Calculated properties

According to HSE06 hybrid DFT, C on Si's site next to Mg on Si's site in 4H-SiC (P63mc) (4H polytype, charge 0, spin 1, on the hexagonal site of Si and the quasi-cubic site of Si, about C1 symmetry, nucleus: Si with 4 C at 1.85 to 1.88 Å, 1.85 Å from the atom with the most spin) (remark: the ground state is unsure; the isotropic part lacks core polarization) has a ²⁹Si A-tensor principal component of least magnitude of 27.7 MHz, an intermediate-magnitude principal value of the ²⁹Si hyperfine tensor of 28.4 MHz and a ²⁹Si principal hyperfine coupling constant of largest magnitude of 29.7 MHz.

According to HSE06 hybrid DFT, Fe substituting for Si (Fe_Si) in zinc-blende Si0.5Ge0.5 (F-43m) (an ordered alloy, charge 0, spin 2, about C3v symmetry, nucleus: Si with 4 Ge at 2.39 to 2.40 Å, 7.86 Å from the atom with the most spin, mean of 6 alike) (remark: the isotropic part lacks core polarization) has a ²⁹Si A-tensor principal component of least magnitude of -0.90 MHz, an intermediate-magnitude principal value of the ²⁹Si hyperfine tensor of -0.93 MHz and a ²⁹Si principal hyperfine coupling constant of largest magnitude of -1.78 MHz.

According to HSE06 hybrid DFT, Bi on Si's site next to Zn on Si's site in diamond cubic Si (Fd-3m) (charge 0, spin 1/2, about Cs symmetry, nucleus: Si with 4 Si at 2.36 Å, 3.75 Å from the atom with the most spin, mean of 2 alike) (remark: probably depends on the cell's size; the isotropic part lacks core polarization) has a ²⁹Si A-tensor principal component of least magnitude of -5.14 MHz, an intermediate-magnitude principal value of the ²⁹Si hyperfine tensor of -5.53 MHz and a ²⁹Si principal hyperfine coupling constant of largest magnitude of -18.7 MHz.

According to HSE06 hybrid DFT, the C–Ge complex (C_Si–Ge_Si) in beta-silicon nitride (P63/m) (charge +1, spin 1/2, about C1 symmetry, nucleus: Si with 4 N at 1.72 to 1.74 Å, 3.34 Å from the atom with the most spin) (remark: the isotropic part lacks core polarization) has a ²⁹Si A-tensor principal component of least magnitude of 2.22 MHz, an intermediate-magnitude principal value of the ²⁹Si hyperfine tensor of 3.97 MHz and a ²⁹Si principal hyperfine coupling constant of largest magnitude of 4.09 MHz.

According to HSE06 hybrid DFT, Sc on Hf's site next to Si on Hf's site in HfZrO4 (Pc) (polar orthorhombic phase, Hf and Zr in alternate (001) planes, charge 0, spin 1/2, about C1 symmetry, nucleus: Si with 6 O at 1.76 to 1.88 Å, part of the defect, 1.76 Å from the atom with the most spin) (remark: a lower, rearranged state exists; the isotropic part lacks core polarization) has a ²⁹Si A-tensor principal component of least magnitude of 32.2 MHz, an intermediate-magnitude principal value of the ²⁹Si hyperfine tensor of 33.9 MHz and a ²⁹Si principal hyperfine coupling constant of largest magnitude of 34.8 MHz.

At the HSE06 hybrid DFT level, La on Zr's site next to a vacancy of O in ZrSiO4 (I41/amd) (charge +2, spin 1/2, about C1 symmetry, nucleus: Si with 4 O at 1.61 to 1.65 Å, 2.89 Å from the atom with the most spin) (remark: the defect's images may have set the spin's place; the isotropic part lacks core polarization) shows a ²⁹Si A-tensor principal component of least magnitude of 10.8 MHz, an intermediate-magnitude principal value of the ²⁹Si hyperfine tensor of 12.2 MHz and a ²⁹Si principal hyperfine coupling constant of largest magnitude of 12.6 MHz.

At the HSE06 hybrid DFT level, Ag substituting for Si (Ag_Si) in α-quartz silica (P3221) (charge +1, spin 1, about C1 symmetry, nucleus: Si with 4 O at 1.59 to 1.70 Å, 1.7 Å from the atom with the most spin, mean of 2 alike) (remark: a lower, rearranged state exists; may be spin-contaminated; the isotropic part lacks core polarization) shows a ²⁹Si A-tensor principal component of least magnitude of 16.1 MHz, an intermediate-magnitude principal value of the ²⁹Si hyperfine tensor of 17.5 MHz and a ²⁹Si principal hyperfine coupling constant of largest magnitude of 17.9 MHz.

At the HSE06 hybrid DFT level, the C–C complex (C_N–C_N) in sinoite (disilicon dinitride oxide) (charge -1, spin 1/2, about C1 symmetry, nucleus: Si with 1 O at 1.64 Å, 1 N at 1.75 Å and 2 C at 1.75 to 1.80 Å, 1.8 Å from the atom with the most spin) (remark: the isotropic part lacks core polarization) shows a ²⁹Si A-tensor principal component of least magnitude of 34.8 MHz, an intermediate-magnitude principal value of the ²⁹Si hyperfine tensor of 36.2 MHz and a ²⁹Si principal hyperfine coupling constant of largest magnitude of 37.2 MHz.

At the HSE06 hybrid DFT level, Si on Hf's site next to Y on Hf's site in monoclinic HfO2 (P21/c) (charge 0, spin 1/2, about C1 symmetry, nucleus: Si with 5 O at 1.67 to 1.84 Å, part of the defect, 2.95 Å from the atom with the most spin) (remark: a lower, rearranged state exists; the isotropic part lacks core polarization) shows a ²⁹Si A-tensor principal component of least magnitude of 17.0 MHz, an intermediate-magnitude principal value of the ²⁹Si hyperfine tensor of 17.8 MHz and a ²⁹Si principal hyperfine coupling constant of largest magnitude of 18.3 MHz.

According to HSE06 hybrid DFT, the F–Si complex (F_O–Si_Hf) in zircon-type hafnium silicate (charge +2, spin 1/2, about C1 symmetry, nucleus: Si with 5 O at 1.69 to 1.93 Å and 1 Si at 2.52 Å, part of the defect, 3.15 Å from the atom with the most spin) (remark: the isotropic part lacks core polarization) has a ²⁹Si A-tensor principal component of least magnitude of 0.22 MHz, an intermediate-magnitude principal value of the ²⁹Si hyperfine tensor of 1.25 MHz and a ²⁹Si principal hyperfine coupling constant of largest magnitude of 1.48 MHz.